1. ordered inverse spinel Zn2SnO4 (space group #91), germanium replacing tin (GeSn): DFT-HSE06 (remark: this charge state isn't settled) distance from the Ge atom to its nearest neighbour, O (charge +2) 1.83 Å, displacement of the Ge atom from the lattice site (charge +2) 0.30 Å, distance from the Ge atom to its nearest neighbour, O (charge 0) 1.88 Å, displacement of the Ge atom from the lattice site (charge 0) 0.02 Å
2. low-density amorphous InGaZnO4 (5.53 g/cm³), O atom (bonded to 3 In; 2.89 Å from the defect) at an O vacancy (charge +2; the missing O was bonded to 3 In and 1 Ga; nearest metals Ga at 2.1 Å, In at 2.3 Å, In at 2.6 Å, In at 2.6 Å and Ga at 3.3 Å): DFT-r2SCAN (remark: not checked against measurements; a learned potential made the glass; includes a lasting rearrangement of the glass; without the cell's charged background, about 0.2 eV higher per unit of positive charge; with the core hole its sign may differ) initial-state O 1s binding-energy shift (relative to its element's mean in the defect-free film) -0.07 eV, initial-state O 1s binding-energy shift (relative to the same atom without the defect) 0.34 eV
3. NiAl (space group #221), in shear on (110) along [1-11], other stresses relaxed: DFT-r2SCAN true shear stress (at 21% shear strain) 7.74 GPa, true shear stress (at 24.5% shear strain) 8.43 GPa, true shear stress (at 28% shear strain) 9.09 GPa, true shear stress (at 28.9% shear strain) 9.28 GPa, true shear stress (at 29.8% shear strain) 9.37 GPa, true shear stress (at 31.5% shear strain) 9.28 GPa
4. Ta3Al2C (space group #213), r2SCAN structure: r2SCAN + Boltzmann transport with a constant mean free path (remark: this method missed its lab check) apparent carrier density from the size of the mean Hall coefficient at 295 K 0.437 ×10²² cm⁻³, Hall mobility at 295 K per nm of mean free path 4.22 cm²/(V s)
5. W in place of one Mo atom 2.3 Å below the Mo/Si-terminated tetragonal MoSi2(110) surface: rev-vdW-DF2 height of W above the clean surface's top atoms -2.30 Å, displacement of W from the lattice site 0.01 Å, distance from W to the nearest Si 2.60 Å, distance from W to the nearest Mo 3.17 Å, Bader charge of W 0.07 e, largest displacement of a host atom 0.02 Å
6. isolated slab with 5 metal-atom layers built from bulk ferroelectric Pca21 ZrO2 in the (111) orientation, polar axis c, with 1 × (3 O replaced by 2 N) on each face per 46 Å² cell: PBEsol on r2SCAN+rVV10 geometries (remark: not checked against measurements; it may have no barrier to the lower form; only metastable) vacuum level at the polarization's positive face minus that at its negative face 0.16 eV
7. rutile TiO2 with 1 Ti replaced by Al and 1 O by F in a supercell of 8 formula units, lowest arrangement found, (110) film clamped to the lattice of IrO2, space group Cm, the ideal rutile cell's axes a ≤ b: DFT (LDA) (remark: not checked against measurements; the cell is polar, so this may be a frozen ferroelectric's response; undoped rutile TiO2 comes out much too soft; includes local shifts around the defects) ionic polarization from formal charges 35.8 μC/cm²
8. Al(EtCp) adsorbed on Al-terminated RuAl(100): r2SCAN+rVV10//rev-vdW-DF2 (remark: the same calculation in rev-vdW-DF2 missed its lab check on binding energies) harmonic free energy of adsorption at 10 Pa (200 °C) 0.09 eV, harmonic free energy of adsorption at 10 Pa (300 °C) 0.37 eV, harmonic free energy of adsorption at 10 Pa (400 °C) 0.64 eV
9. freestanding (001)-oriented tetragonal HfO2 (P42/nmc) thin film with a thickness of 6 cation layers, indexed on a 3.6 × 3.6 × 5.2 Å cell, with 2 NH3 taken up on each face per 25 Å² cell: HSE06 on r2SCAN+rVV10 geometries (remark: not checked against measurements; the lowest empty level may be a vacuum state; it may have no barrier to the lower form; sensitive to the arrangement of H; only metastable; the k-mesh can miss a band edge) electron affinity (mean of both faces) 0.64 eV, theoretical band gap (counting any surface states) 4.35 eV
10. Al3Sc (space group #221), hafnium on an aluminum site at a coherent twin boundary (CTB) on (111): RPBE on r2SCAN geometries (remark: not checked against measurements) segregation energy (on the site nearest the fault plane, negative if bound) 0.046 eV, segregation energy (on the lowest site near the fault, negative if bound) -0.081 eV
11. 4H-SiC, selenium replacing carbon (SeC), 4H polytype, hexagonal (h) C site, charge +2: HSE06 (partly with r2SCAN force constants) + T-matrix (remark: not checked against measurements; the defect's scattering is probably a little low; a weak resonance can come from the cell's size) resonant phonon-scattering frequency 5.3 THz
12. amorphous SiO2 with a free OH density of 1.4 nm⁻², etch step (*O)3Si(OH) + HF(g) + HF(g) → (*O)3SiF + HF(g) + H2O(g) (HF replacing OH, with a second HF as the proton's relay), at the Si that starts bonded to O at 1.62, O at 1.63, O at 1.65 and O at 1.66 Å, whose 1.62 Å bond breaks, 1.45 nm² cell: r2SCAN+rVV10 (remark: one patch of a glass that a learned potential made; one site of one small amorphous model; the surface is metastable, as it has a lower form) zero-point correction to the activation barrier (from the adsorbed state) 0.05 eV, zero-point correction to the transition-state energy (relative to the separated reactants) 0.19 eV, zero-point correction to the co-adsorption energy of both molecules before reaction 0.15 eV, zero-point correction to the reaction energy (from the separated reactants to the separated products) 0.02 eV
13. reaction Hhfac* → hfac* + H* on Al-terminated θ-CuAl2(001), Hhfac: hexafluoroacetylacetone (enol), hfac: hexafluoroacetylacetonate: harmonic transition-state theory on rev-vdW-DF2 (remark: this method missed its lab check on barriers; the surface itself rearranges) log10 of the backward rate constant in s⁻¹ (300 °C, per site at unit coverages) 1.3
14. amorphous Ga2O3, O atom (bonded to 3 Ga; 3.31 Å from the defect) at an O vacancy holding one H (charge +1; as H on metal; the missing O was bonded to 3 Ga; nearest metals Ga at 1.8 Å, Ga at 2.0 Å, Ga at 2.9 Å, Ga at 3.0 Å and Ga at 3.4 Å): HSE06 on r2SCAN geometries (remark: such values missed their lab check; a learned potential made the glass) quadrupole coupling C_Q of ¹⁷O 6.09 MHz
15. Mo (space group #229), [001] step on the (110) surface, unreconstructed, one layer high, from the vicinal (210) surface with terraces 6.6 Å wide: DFT-PBEsol lowering of the step energy by relaxation (per period) 254 meV, number of missing neighbours per period (within 3.25 Å, beyond the terraces') 2, step period 3.13 Å, step height 2.21 Å
16. Y on Hf's site near the interface of monoclinic HfO2(001) on amorphous SiO2, 0.9 Å into the monoclinic HfO2 from interface 2, at a site bonded to 7 O: HISS (remark: one site in one model; the same calculation in HSE06 missed its lab check) effective correlation energy U (charge 0) -0.04 eV
17. amorphous Al2O3 surface with an OH density of 7.2 nm⁻², reaction O-H* + MoO2Cl2 → O-MoO2Cl* + HCl at a full inhibitor layer of butanoic acid (bound by nPrCOOH + OH* → C4H7O2* + H2O; 4.5 per nm²), 1.11 nm² cell: optB88-vdW//r2SCAN+rVV10 (remark: not checked against measurements; one patch of a glass that a learned potential made; the slab has a lower form) reaction energy (from the separated reactants to the separated products) 1.34 eV
18. gas-phase dissociative ionization e⁻ + GaMe2(OSiH3) → GaMe2⁺ + SiH3O + 2 e⁻: B2GP-PLYP-D3(BJ)//ωB97X-D3(BJ) (remark: not checked against measurements) thermochemical threshold energy at 0 K 10.89 eV
19. perovskite SrTiO3 with 1 V_Sr + 1 V_O per 4 f.u., lowest arrangement found, stress-free: r2SCAN+rVV10 (remark: not checked against measurements) energy relative to 0.75 perovskite SrTiO3 + 0.25 rutile TiO2 583.7 meV per formula unit
20. LaPd2Al2 (space group #129), r2SCAN structure: HSE06 + Boltzmann transport with a constant relaxation time (remark: the same calculation in r2SCAN missed its lab check on Hall coefficients for a constant mean free path; the mean Hall coefficient's sign depends on the scattering that is assumed; so anisotropic that a polycrystal's value can lie far from the mean) ordinary weak-field Hall coefficient at 295 K (negative if electron-like) (field along a) 0.391 ×10⁻¹⁰ m³/C, ordinary weak-field Hall coefficient at 295 K (negative if electron-like) (field along c) 1.89 ×10⁻¹⁰ m³/C, ordinary weak-field Hall coefficient at 295 K (negative if electron-like) (averaged over directions) 0.891 ×10⁻¹⁰ m³/C
21. single S atom on freestanding 1L h-BN with one V_N defect, the relaxed defect's two sides differ, and one is called the upper, where it lands from below: rev-vdW-DF2 on r2SCAN+rVV10 geometries net spin moment 1 μB
22. amorphous In-Ga-Zn-O (In:Ga:Zn = 1:1:2), O atom (bonded to 1 In, 1 Ga and 2 Zn; 3.37 Å from the defect) at interstitial H (charge -1; as a hydroxyl; nearest metals Zn at 2.6 Å, Zn at 2.6 Å, Ga at 2.6 Å, Ga at 2.6 Å and In at 2.9 Å): HSE06 on r2SCAN geometries (remark: such values missed their lab check; a learned potential made the glass; metals trap two of the electrons, and in HSE06 such forms are almost never as stable as charge +1; includes a lasting rearrangement of the glass) quadrupole coupling C_Q of ¹⁷O -4.86 MHz
23. OH-terminated AlN(0001) with H2O replacing OH on one in four of the top Al atoms, Hf atom (in Cl3Hf; bonded to 3 Cl, and to 3 O of the surface) of reacted HfCl4 (split into Cl3Hf (on O) and Cl (with no bond to the surface)), coverage 1.00 per nm²: r2SCAN+rVV10 (remark: the slab has an unscreened polarization field; the surface is metastable, as it has a lower form; other products may be lower) shortest bond length Hf-Cl 2.38 Å, longest bond length Hf-Cl 2.40 Å, shortest bond length Hf-O (to the surface) 2.16 Å, longest bond length Hf-O (to the surface) 2.18 Å, height above the adsorbate-free surface's top heavy atom 1.4 Å
24. clean Ru(0001) surface, reaction Ru(EtCp)2 → C14H17Ru* + H* (by C-H scission; Ru(EtCp)2 = bis(ethylcyclopentadienyl)ruthenium) at a full inhibitor layer of benzenethiol (bound by PhSH → C6H5* + S* + ½ H2; 1.9 per nm²), less one molecule per cell,, 1.57 nm² cell, gas at 10 Pa: transition-state theory on r2SCAN+rVV10 (remark: not checked against measurements; an unconfirmed saddle; the inhibitors move aside, over an unknown barrier; with estimated vibrations) Arrhenius activation energy of the reaction from the adsorbed state (250 °C) 1.18 eV, log10 of the prefactor of the reaction from the adsorbed state in s⁻¹ (250 °C) 13.1, log10 of the rate constant of the reaction from the adsorbed state in s⁻¹ (250 °C) 1.7, log10 of the reaction probability per collision (250 °C) 0.0